Computed values

1. the gas-phase reaction [BH2(NEt2)]2 → 2 BH2(NEt2): a collision-limit estimate on CCSD(T)//PBE0-D3(BJ) (remark: not checked against measurements) maximum possible log10 k∞ at 200 °C, k∞ in s⁻¹ 11.7
2. clean tungsten (110) surface, reaction Mo(NtBu)2(NMe2)2 → Mo(NtBu)2(NMe2)* + NMe2* (Mo(NtBu)2(NMe2)2 = bis(tert-butylimido)bis(dimethylamido)molybdenum) at a full inhibitor layer of acetic acid (bound by AcOH → C2H3O2* + ½ H2; 7.4 per nm²), less one molecule per cell,, 1.48 nm² cell, gas at 10 Pa: transition-state theory on rev-vdW-DF2//r2SCAN+rVV10 (remark: not checked against measurements; from a constrained structure, not a true saddle; the inhibitors move aside, over an unknown barrier; with estimated vibrations) Arrhenius activation energy for reaction from the adsorbed state (250 °C) 4.69 eV, log10 of the first-order rate constant for reaction of the adsorbed species, in s⁻¹, at 250 °C -35.9, lg of the reactive collision probability at the surface at 250 °C -51.9
3. aqueous transformation of the reactants HF and Y(OH)₂(OYCl₂(H₂O))(H₂O) into the products YFCl₂(H₂O) and Y(OH)₃(H₂O), undissociated molecules at 1 mol/L in pure water, no explicit solvent: DLPNO-CCSD(T)/CBS//B3LYP-D4 plus ωB97M-V/SMD solvation (remark: checked against only a few measurements; the continuum hydrates HF too weakly) Gibbs free energy change for the reaction at 25 °C -22.3 kJ mol⁻¹
4. β-silicon nitride, silicon-on-nitrogen antisite defect complexed with aluminum incorporated on the silicon sublattice, charge +2, C1 symmetry: r²SCAN mean separation of the defect's aluminum atom from 2 neighbouring nitrogen atoms 1.804 Å, net integrated spin magnetization 0 Bohr magnetons
5. diamond cubic silicon [Fd-3m], substitutional indium, charge -1, no free-carrier scattering, 1e20 defects/cm³: PBEsol (partly with r2SCAN force constants) + T-matrix and Boltzmann transport (remark: the same calculation in r2SCAN missed its lab check on dopants that give free carriers) κL reduction at 300 K 53 %, defect-induced thermal resistivity at 300 K 8.6 m K/kW
6. gaseous GeHF3⁺, doublet, cation of: trifluorogermane: ωB97X-D3(BJ) Hirshfeld partial charge on germanium 0.98 e, Hirshfeld partial charge on hydrogen 0.28 e, partial charge per F atom (Hirshfeld) -0.08 e, Hirshfeld spin on Ge 0.20, Hirshfeld spin on H 0.63, Hirshfeld spin on each F 0.06
7. α-MoO₃(010)-supported Ir_6 cluster (bare support), lowest form found, unreacted with the surface: r2SCAN+rVV10 (remark: this method missed its lab check) per-atom dissociation energy of the supported cluster into isolated adatoms 0.75 eV, reaction energy for cluster(N) → cluster(N−1) + isolated adatom, all adsorbed 0.78 eV, E_form per atom (vs. bulk metal) 2.53 eV, average binding energy per atom of the supported cluster, free-atom reference (positive = bound) 5.05 eV, binding energy relative to separate adsorbed clusters of 3 and 3 atoms (positive if bound) 1.93 eV
8. a free-standing (111) film of 5 cation layers cut from polar orthorhombic (Pca21) HfO2, polar axis c, with 2 × (OH⁻ added on the positive face and H⁺ added on the negative face) per 45 Å² cell: one-shot HSE06 on r2SCAN+rVV10 orbitals and geometries (remark: not checked against measurements; sensitive to the arrangement of H; the k-mesh can miss a band edge) ionization energy I at the face with positive polarization charge 6.37 eV, IP (P⁻ surface) 6.30 eV, χ (P⁺ surface) 0.94 eV, E_vac − E_CBM at the negative polar face 0.88 eV, computed band gap (counting any surface states) 5.43 eV
9. lithium adatom on a single layer of InSe in vacuum, with no substrate: HSE (remark: a carrier spreads over the cell; such sites, shapes and spins missed their lab check) N_↑ − N_↓ (q = 0) 1 Bohr magnetons, dNN(Li–Se), q = 0 2.58 Å, perpendicular height of the Li atom above the sheet's outermost atomic plane for q = 0 1.17 Å, Bader (QTAIM) charge of the Li atom, q = 0 0.90 e
10. clean (001) surface of C54-type TiSi₂, reaction AcOH → OAc* + H* (by O-H scission, with further changes of bonds; AcOH = acetic acid), 1.57 nm² cell, gas at 10 Pa: transition-state theory on optB88-vdW//r2SCAN+rVV10 (remark: r2SCAN+rVV10 missed its lab check on sticking probabilities; assumes that the H is carried off; includes a rearrangement of the surface; its electronic state is in doubt; other bonds change too; the slab has a lower form) log10 of the net rate per site in s⁻¹ at 150 °C, for this reaction in the absence of competing ones 4.3, log10 of the net rate per site in s⁻¹ at 250 °C, for this reaction in the absence of competing ones 4.5, log10 of the net rate per site in s⁻¹ at 350 °C, for this reaction in the absence of competing ones 4.4, log10 of the net rate per site in s⁻¹ at 450 °C, for this reaction in the absence of competing ones 4.4
11. a-In–Ga–Zn–O with cation ratio In:Ga:Zn = 3:2:1, Ga atom (neighbours O at 1.83, 1.83, 1.86 and 1.93 Å; nearest metal In at 2.95 Å; 4.88 Å from the defect) at an O vacancy (charge +1; the missing O was bonded to 1 In, 1 Ga and 1 Zn; nearest metals In at 2.2 Å, Ga at 2.5 Å, Zn at 2.6 Å, Zn at 2.7 Å and In at 3.4 Å): r²SCAN (remark: a learned potential made the glass; it may ionize in a larger cell; this form is never the stable one in HSE06) spin-up minus spin-down s-electron count in the atomic PAW sphere 0.007 electrons, atomic p spin population (PAW sphere) 0.003 electrons, d-projected spin population within the atomic PAW sphere 0.001 electrons
12. an O vacancy holding two H in amorphous InGaZnO4 (cooled at 3 K/ps), mean over sites: DD-PBE0 + transition-state theory with r2SCAN prefactors (remark: a learned potential made the glass; not checked against measurements; in r2SCAN it would probably ionise first at some sites) log10(Γ/s⁻¹) of the minimum-barrier 2 H(metal) → H(metal) + hydroxyl transition, q = 0, T = 100 °C -4.7, log10(Γ/s⁻¹) of the minimum-barrier 2 H(metal) → H(metal) + hydroxyl transition, q = 0, T = 250 °C 0.3, log10(Γ/s⁻¹) of the minimum-barrier 2 H(metal) → H(metal) + hydroxyl transition, q = 0, T = 400 °C 3.2
13. gaseous Nb(NH2)2, name: diamidoniobium: CCSD(T)//ωB97X-D3(BJ) (remark: not checked against measurements) vertical ionisation energy (VIE) 6.86 eV, adiabatic ionization potential 6.37 eV
14. single H2O inserted into amorphous In-Ga-Zn oxide (10:1:1 cation ratio) as an intact molecule or an OH pair, at a site beside a void where it rests at charge 0 as two hydroxyls, with O bonded to In at 2.24 Å, In at 2.24 Å, In at 2.25 Å, and O bonded to Zn at 1.95 Å, In at 2.15 Å, Fermi level at the conduction band minimum, against water vapour: HISS (remark: a learned potential made the glass; not checked against measurements, and a related check on crystals missed; without dispersion; one site in one model) formation energy in charge state 0 -1.49 eV
15. amorphous Al₂O₃ surface bearing 7.2 OH groups per nm², reaction MoF6 → MoF5* + F* at a full inhibitor layer of ethanol (bound by EtOH + OH* → C2H5O* + H2O; 5.4 per nm²), less one molecule per cell,, 1.11 nm² cell, gas at 10 Pa: transition-state theory on HSE06-D3(BJ)//r2SCAN+rVV10 (remark: not checked against measurements; one patch of a glass that a learned potential made; other bonds change too; the product can fall back, so it assumes a further step that takes 1 s; the slab has a lower form; with estimated vibrations) log10 of the net rate per site in s⁻¹ at 250 °C, for this reaction in the absence of competing ones -10.2, log10 of the net rate per site in s⁻¹ at 400 °C, for this reaction in the absence of competing ones -8.2, log10 of the net rate per site in s⁻¹ at 550 °C, for this reaction in the absence of competing ones -8.0
16. EtOH adsorbed on α-cristobalite SiO2(101) with 2.4 OSiMe3 and 2.4 OH per nm², coverage 0.61 per nm², intact: RPA@PBEsol//r2SCAN+rVV10 (remark: not checked against measurements; one of several forms of this termination) binding energy to the surface (negative if bound) -0.61 eV
17. gaseous IrCl2, name: iridium dichloride: r2SCAN-D4//ωB97X-D3(BJ) (remark: not checked against measurements) vertical ionisation energy (VIE) 9.73 eV, adiabatic ionization potential 9.72 eV, vertical electron affinity 2.78 eV, adiabatic EA 2.88 eV, vertical detachment energy of the anion 3.01 eV
18. Si–N bond cleavage in Si(NH₂)₃-N(CH₃)SiH₃ (a cluster model of SiCN) by OH⁻ in aqueous solution, 3 further explicit waters, etchant at 1 mol/L, associative path: ωB97M-V/C-PCM//B3LYP-D4 (remark: this method missed its lab check; in ωB97M-V/SMD it lies below a neighboring minimum, so is no barrier from that side) free energy of the H-transfer transition state TS3 relative to the isolated reactants at 25 °C 65.5 kJ mol⁻¹
19. the aqueous cleavage of the Ge-Si bond of Ge(SiH3)(OH)2-SiH3 (a cluster model of SiGe) by F⁻, no further explicit waters, etchant at 1 mol/L, associative path: DLPNO-CCSD(T)/CBS//B3LYP-D4 plus ωB97M-V/SMD solvation (remark: this method missed its lab check; the change with temperature is unreliable; with so few waters the separated reactants lie too high, so the etchant seems too reactive; ωB97M-V's barriers for Ge and SiGe are far above those from measured etch rates) log10 of the reaction rate per bond in 1/s from the Eyring equation at 80 °C with 1 M etchant 1.4
20. polar o-ZrO₂ with 6.25% of the cations replaced by Co and 3.12% of the O sites left vacant as compensation, stress-free, one quasi-random Zr30Co2O62 cell: GGA-PBEsol (remark: not checked against measurements) mean high-frequency relative permittivity 5.54
21. Al₂O₃ film on the In-terminated InP(001) substrate, model's 30 Al atoms bonded to four O in the amorphous Al2O3 in a stack: PBEsol on HSE06 geometries (remark: atoms' shifts narrowly missed their lab check; one small model of the interface; the frozen core made Al's shifts 12% off in test molecules) average Al 2p binding-energy shift in the initial-state approximation, referenced to the mean of the aluminum atoms inside the amorphous Al₂O₃ -0.12 eV, initial-state Al 2p XPS shift (minimum, referenced to the average peak position inside the amorphous Al₂O₃ film) -0.73 eV, max initial-state ΔEB(Al 2p) relative to the average EB inside the amorphous Al₂O₃ 0.49 eV
22. aluminum [Fm-3m], unsupported 1.15-nm-thick nanosheet with (111) faces, made, 5 atomic layers, 300 K, current along [10-1]: r²SCAN (remark: not checked against measurements) ballistic-limit G/W 20.5 G₀/nm, conductance per unit cross-section in the ballistic limit 1.38 ×10¹⁵ S/m², conductance per unit cross section relative to bulk in the ballistic limit 1.01, fraction of bulk conductivity at the same constant scattering time 0.844
23. P + La system (two neutral atoms in free space), lowest electronic state found, classical scattering by the repulsive part of the potential, by centre-of-mass energy: scalar-relativistic r2SCAN (remark: not checked against measurements) momentum-transfer cross section at 100 eV 4.58 Å², momentum-transfer cross section at 300 eV 2.70 Å², momentum-transfer cross section at 1000 eV 1.32 Å², momentum-transfer cross section at 3000 eV 0.632 Å²
24. N at the coincidence interface of Rh(111) with β-Si3N4(0001), one solute atom per 1.56 nm², matched at 25:3 surface cells, rotated by 30°, Si3N4 strained by 2% and 2%: r²SCAN (remark: this method missed its lab check; an idealized interface, with no sites tried inside the Si3N4; the host has moments that may be an artifact; may not be fully relaxed) Rice-Wang change in cleavage work per impurity atom (negative when embrittling), impurity left on the Rh side of the cleaved interface -0.80 eV, change in ideal work of separation per area, solute remaining on the Rh surface -0.08 J m-2